| formula | symmetry | case | theory | remark | electron effective mass [m0] | experimental value |
|---|---|---|---|---|---|---|
| SnZrPb$_{2}$O$_{6}$ | #123 | pressure: 2.5 GPa | DFT (PBE) | - | 0.29 | - |
| BiAu$_{2}$SbS$_{4}$ | #9 | uniaxial [001] strain of +1.5%, laterally clamped | DFT (PBE) | doubtful | 0.86 | - |
| α-SnSe | - | under biaxial strain of +2.4% in the (100) plane | DFT-LDA | - | 0.20 | - |
| ordered ZnGe$_{0.5}$Si$_{0.5}$N$_{2}$ | #4 | under biaxial strain of -3% in the (001) plane | DFT (PBEsol) | - | 0.28 | - |
| ordered Ba$_{0.5}$Ca$_{0.5}$TiO$_{3}$ | #99 | +3% biaxial (001) strain at constant perpendicular cell length | MS2 | doubtful | 0.81 | - |
| BiCuRb$_{2}$Cl$_{6}$ | #164 | - | DFT (PBE) | - | 0.64 | - |
| NbLuN$_{2}$F$_{2}$ | #115 | - | DFT (PBE) | doubtful | 0.75 | - |
| GaP | #166 | under biaxial strain of -0.8% in the (10-10) plane | DFT-LDA | doubtful | 0.26 | GaP (F-43m): electron mass 0.25 m_e (n-type, cyclotron mass, B along [100], pulsed-field cyclotron resonance) |